Calculated properties

At the DD-r²SCAN level, Si on Al's site next to Zr on Al's site in wurtzite AlN in P63mc (in its lowest form at each charge) (remark: the pair may not be bound; not checked against measurements) shows an E(2+/1+) - E$_{VBM}$ of 4.42 eV, a pressure coefficient of ε(+2/+1) − E$_V$ of 5 meV/GPa and a ∂(E$_{CBM}$ − ε(+2/+1))/∂P of 39 meV/GPa.
According to HSE06 + one-dimensional multiphonon theory, Cu$_\text{Si}$ in sinoite (Si$_2$N$_2$O) (μ$_{tot}$(q = 0) = 3 μB, μ$_{tot}$(q = -1) = 2 μB) (remark: the carrier moves to other atoms on the way, and a lower barrier may exist; near or past the s-wave limit, so it only shows fast capture; depends on where the coupling is taken; such values missed their lab check badly, and real capture can be far faster) has a direct multiphonon hole capture cross-section at room temperature, charge state -1 of 2.6e-13 cm², a direct multiphonon hole capture cross-section at 150 K, charge state -1 of 4.7e-13 cm², a direct multiphonon hole capture cross-section at 450 K, charge state -1 of 2e-13 cm², a direct multiphonon hole capture coefficient at room temperature for the defect in charge state -1 of 2e-06 cm³/s and a thermal activation energy of σ$_p$ near 300 K, hole capture by the defect in charge state -1 of -0.02 eV.
According to ωB97X-D3(BJ), the post-reaction complex of the gas-phase protolysis Pt(CH$_3$O)F$_5$ + CH$_3$OH → Pt(CH$_3$O)$_2$F$_4$ + HF (in the S = 1 spin state) has a H–F distance (bond formed in the reaction) of 0.96 Å and a MBO of the H–F bond that forms in the reaction of 0.87.
At the DFT-PBEsol level, In6/Rh(111) (adsorbed without reacting with the surface) (remark: the same calculation in r2SCAN+rVV10 missed its lab check; a larger cell may hold a lower, longer shape) shows a heaped or upright minus flat-lying energy difference of 1.16 eV.
According to rev-vdW-DF2, the band of the rock of CH3 bonded to N (mixed with the umbrella of CH3 bonded to Si; the highest in wavenumber of 4 such; one mode per cell) at the reacting site before the step O-H* + O-SiMe2(NMe2)* → (O)2SiMe2* + HNMe2 (earlier: SiMe2(NMe2)2 binds at O-H and loses NMe2 as HNMe2) on amorphous InGaZnO$_4$ slab bearing 6.9 OH per square nanometer of surface (computational cell 1.2 nm² in area) (remark: not checked against measurements; one small patch, and a learned potential made the glass) has an out-of-plane IR intensity per cell of 12 km/mol.
At the DFT (LDA) level, Sc,H-codoped monoclinic Hf$_{0.5}$Zr$_{0.5}$O$_2$ (P21/c) with Sc on 6.25% of cation sites and H on 3.12% of anion sites (relaxed lattice parameters and positions (zero stress), one Hf$_{15}$Zr$_{15}$Sc$_2$O$_{62}$H$_2$ SQS, no configurational averaging) shows an orientationally averaged static dielectric constant, clamped cell of 17.9, a lowest principal low-frequency permittivity at constant strain, electronic plus ionic of 15.0, an intermediate principal component of the static permittivity tensor (clamped) of 18.7 and a largest principal static dielectric constant at fixed strain of 20.1.
At the DFT-HSE06 level, Ca$_\text{Y}$-Si$_\text{Y}$ in C-type Y$_2$O$_3$ (charge -1, spin 1/2, on the Y site with 6 O at a mean 2.28 Å and the Y site with 6 O at a mean 2.28 Å, about C1 symmetry, nucleus: O with 4 Y at 2.23 to 2.30 Å, 4.25 Å from the atom with the most spin) (remark: this charge is never the stable one) shows an isotropic ¹⁷O HFCC of -17.8 MHz, an anisotropic ¹⁷O hyperfine coupling constant b (A∥ = a + 2b) of -3.66 MHz, a ¹⁷O C$_Q$ of -1.02 MHz, a quadrupole asymmetry parameter of 0.39, a Voronoi spin population of the atom of 0.068 electrons and a PAW-sphere s spin population of the atom of 0.002 electrons.
According to r²SCAN on r²SCAN+rVV10 geometries, Si-substituted 2H-MoS$_2$ (P63/mmc, 2.08% of S replaced, N_Si = 7.7×10²⁰ cm⁻³) (periodically doped bulk layered solid, neutral dopants, cell held at the pristine r2SCAN+rVV10 size and shape, no spin-orbit interaction) (remark: not checked against measurements) has a CBM energy of the doped crystal relative to the pristine CBM, after alignment at the host cores of 0.014 eV, a Bloch spectral weight of the CB edge of 95 % and a fraction of the conduction band edge state on silicon of 0.1 %.
At the DFT-HSE06 level, C$_\text{Si}$-Cl$_\text{C}$ in 4H-SiC in P6$_3$mc (4H polytype, charge 0, spin 1/2, on the hexagonal site of C and the quasi-cubic site of Si, about Cs symmetry, nucleus: Si with 4 C at 1.88 to 1.89 Å, 2.65 Å from the atom with the most spin) (remark: the isotropic part lacks core polarization) shows a weakest principal silicon-29 hyperfine coupling of -22.3 MHz, an intermediate-magnitude principal value of the ²⁹Si hyperfine tensor of -22.3 MHz and a largest-magnitude principal component of A(²⁹Si) of -25.7 MHz.
According to PBEsol ΔSCF on r²SCAN geometries, Y$_\text{In}$ in zinc-blende InP (charge 0, atom: In with 4 P at 2.55 to 2.56 Å, 4.2 Å from the defect) (remark: such values missed their lab check, which had only other elements; one k-point can split like atoms by about 0.3 eV) has a ΔE$_B$(In 3d) relative to the perfect crystal of 0.01 eV.
According to DFT-r2SCAN, InAs in F-43m (in compression along [100], other stresses relaxed) has a compressive true stress σ$_{true}$ at 12% compressive strain of 4.30 GPa, a compressive true stress σ$_{true}$ at 14% compressive strain of 4.69 GPa, a compressive true stress σ$_{true}$ at 16% compressive strain of 5.03 GPa, a compressive true stress σ$_{true}$ at 18% compressive strain of 5.31 GPa, a compressive true stress σ$_{true}$ at 20% compressive strain of 5.53 GPa and a compressive true stress σ$_{true}$ at 22% compressive strain of 5.67 GPa.
At the HISS level, an interfacial Si dangling bond with two Si and one Ge neighbours at SiO$_2$ on Si$_{0.5}$Ge$_{0.5}$(001) coherently strained to Si (0.8 Å into the Si0.5Ge0.5 from interface 2, total charge 0, reaction: Si-H + H2O → Si-OH + H2) (remark: one path at one site in one model; not checked against measurements) shows an E$_a$,fwd of 1.44 eV, an E$_a$,rev of 1.54 eV and a reaction energy (negative = exothermic) of -0.10 eV.
At the DFT-r2SCAN level, a Zn atom (bonded to 4 O; 2.27 Å from the defect) at interstitial H (charge -1; as a hydroxyl; nearest metals Zn at 2.3 Å, Zn at 2.3 Å, Zn at 2.5 Å, Zn at 2.5 Å and In at 2.6 Å) in a-In-Zn-O (cation ratio In:Zn = 1:5) (remark: such values missed their lab check; a learned potential made the glass; it may ionize in a larger cell; metals trap two of the electrons, and in HSE06 such forms are almost never as stable as charge +1) shows a zinc-67 quadrupolar coupling C_Q of -6.1 MHz and a η (EFG) of 0.49.
At the r²SCAN on HSE06 geometries level, Hf$_\text{Si}$-Cu$_\text{i}$ in alpha-quartz SiO$_2$ in P3$_2$21 (charge +2, spin 1/2, about C1 symmetry, nucleus: Cu with 4 O at 1.89 to 2.24 Å, part of the defect and with the most spin) (remark: transition-metal guests' couplings missed their lab check; the orbital term is left out, and may be large) shows an axial hyperfine parameter b of copper-63 (A∥ = a$_{iso}$ + 2b) of 246 MHz.
At the PBEsol ΔSCF on r²SCAN+rVV10 geometries level, an Al atom (bonded to 3 Cl, and to Ge of the surface) of intact adsorbed AlCl3 on bare Ge(100), with buckled dimers (p(2×2)) (coverage 0.78 per nm²) (remark: its lab check passed, but had no case like this; its calibration, in a metal, may not carry over) shows an Al 2p3/2 binding energy (referenced to the vacuum level of the adsorbate-free surface, calibrated to one measured line) of 78.87 eV.
According to BEEF-vdW on rev-vdW-DF2 geometries, an ordered monolayer of the carboxylic acid C7H5F9O2 (R-COOH → RCOO* + ½ H2, R = 1H,1H,2H,2H-perfluorohexyl) on Mo(110) (clean surface) (coverage 3.58 molecules nm⁻², 1 per surface cell) (remark: this kind of calculation missed its lab check; such changes were mostly too negative; a carboxylate has bent over, and binds through its carbon too) has a coating-induced work function change of 0.98 eV.
According to ωB97M-V//ωB97X-D3(BJ), the gas-phase dissociative electron attachment e⁻ + CoCp(PF3) → CoCp⁻ + PF3 (remark: not checked against measurements; a structure keeps a stray imaginary mode) has a thermochemical threshold E$_{th}$(0 K) of 1.02 eV.
At the one-shot HSE06 on r²SCAN+rVV10 orbitals and geometries level, an unsupported ZnO(100) film (NaCl structure, Fm-3m, 8 cation layers) (2×2 slab model with a 36 Å² cross section, 2 HF added to each of its two faces) (remark: not checked against measurements; sensitive to the arrangement of H; the k-mesh can miss a band edge) shows an electron affinity from the bulk CBM, averaged over both surfaces of 2.54 eV.
According to HISS, Cl on O's site in amorphous In-Ga-Zn oxide (In:Ga:Zn = 2:1:1) (at an O site originally bonded to Zn at 1.94 Å, In at 2.12 Å, In at 2.14 Å, In at 2.19 Å) (remark: a learned potential made the glass; not checked against measurements; one site in one model; includes a lasting rearrangement of the glass) has a Fermi level, counted upwards from the conduction band minimum, at which the ion takes two electrons and parts into a neutral O vacancy and a distant ion (charge +1) of 0.35 eV.
According to harmonic transition-state theory on r²SCAN+rVV10//rev-vdW-DF2, *HCN → *CH + *N on the Si/Ti-terminated Ti$_5$Si$_3$(0001) facet (remark: the same calculation in rev-vdW-DF2 missed its lab check on barriers; run without spin, with rev-vdW-DF2's change with spin added; the program warned about an electronic state; an adsorbed atom has sunk below the surface) has a log10 of the reverse rate constant in s⁻¹ at 300 °C, per site at unit coverages of -22.1.
According to RPBE on r²SCAN+rVV10 geometries, a short-circuited metal-insulator-metal stack (metal: W(110), insulator: wurtzite AlN(0001)) (8 cation planes thick, bcc W strained to fit the film, abrupt single-domain model, polarized from bottom to top, with one N vacancy in the layer of cation plane 3 from the bottom, one per 42 Å², neutral cell) (remark: not checked against measurements) has an uncorrected vacancy formation energy referenced to N$_2$ at 0 K of 4.74 eV.
At the DD-r²SCAN level, C$_\text{O}$-H$_\text{i}$ in monoclinic Ga$_2$O$_3$ (O sublattice position coordinated by 3 Ga atoms, mean separation 1.91 Å, total spin magnetization 0 μB (charge state +1), 1 μB (charge state 0), metastable state of the +1 defect) (remark: a lower electronic state was found; one charge is never the lowest (negative U); one vibration describes it poorly; such values missed their lab check) shows a dimensionless Huang–Rhys coupling constant S for the defect relaxing in charge state +1 from its charge 0 geometry of 32, an energy of the effective phonon mode at charge +1, 1D configuration coordinate for the +1/0 transition of 80 meV and an energy of the effective phonon mode at charge 0, 1D configuration coordinate for the +1/0 transition of 61 meV.
At the G0W0@ωB97X-D3(BJ)//ωB97X-D3(BJ) level, gaseous ZnMeBr (name: bromo(methyl)zinc) (remark: not checked against measurements) shows a binding energy of the occupied level numbered 8 from the HOMO, degenerate sets counted once of 23.5 eV.
At the DD-RSH-CAM level, As$_\text{Se}$ in MgZn$_3$Se$_4$ in P$\bar{4}$3m (alloy with an ordered atomic arrangement) (remark: this method missed its lab check on levels) shows a no-phonon line energy for electron trapping by the defect in charge state 0 of 2.06 eV, a reorganization energy for electron capture by the q = 0 defect of 0.55 eV, a mean phonon energy of the q → q − 1 electron-capture transition with q = 0 of 28 meV, a lower limit on the Huang–Rhys factor for electron capture by a center of charge 0 of 19.8, a classical electron capture barrier ΔE$_b$ (initial charge 0) of 1.03 eV and an emission peak energy for radiative electron capture in charge state 0 of 1.51 eV.